rhombohedral LaAlO3, temperature: 600; r²SCAN; lattice thermal conductivity in its best direction at 600 K by the Boltzmann equation in r2SCAN: 6.09 W/(m K); mean lattice thermal conductivity with one isotope of each element at 600 K by the Boltzmann equation in r2SCAN: 5.52 W/(m K); share of the heat-carrying phonons' scattering that is by four-phonon collisions at 600 K by the Boltzmann equation in r2SCAN: 16.0 %; free path beyond which half of the heat is carried at 600 K by the Boltzmann equation in r2SCAN: 1.7 nm; lattice thermal conductivity along a at 600 K by the Boltzmann equation in r2SCAN: 5.23 W/(m K); lattice thermal conductivity along b at 600 K by the Boltzmann equation in r2SCAN: 5.23 W/(m K)
NiSnO3 (R-3); r²SCAN+rVV10; largest atomic moment: 1.66 μB; magnetisation: 0.00 T; lead of parallel spins over the best other order: -4 meV per magnetic atom
Lu2PdC3 (P4/nmm, tetragonal); r²SCAN; density: 9.42 g/cm³; energy above competing phases: 226 meV/atom; cohesive energy: 6.26 eV/atom; states at Fermi level: 0.35 per eV per atom
In2GeSe (I-42d, tetragonal); G₀W₀@r²SCAN (with r²SCAN's spin-orbit coupling added); computed least direct gap by G0W0 with spin-orbit coupling: 0.22 eV; computed excess of the least direct gap over the band gap by G0W0 with spin-orbit coupling: 0.00 eV
CrTi2V2O8 (Pc, monoclinic); r²SCAN+U; formation energy: -2.8 eV per atom
YCu3Ga2 (P6/mmm, hexagonal); r²SCAN; mean ε2 of the transitions between bands from 800 to 2500 nm: 30.7; mean absorption of a small sphere in water from 700 to 1350 nm: 6.5 μm² per μm³; mean absorption of a small sphere in water from 400 to 700 nm: 20.4 μm² per μm³
LiI (P4/nmm, tetragonal); r²SCAN+D4; formation energy: -1.3 eV per atom [experiment: LiI (cubic, Fm-3m): formation enthalpy -270.3 kJ/mol (298 K)]
V2O5 (P21/m); r²SCAN+U+rVV10; net magnetic moment: 0.0 μB per atom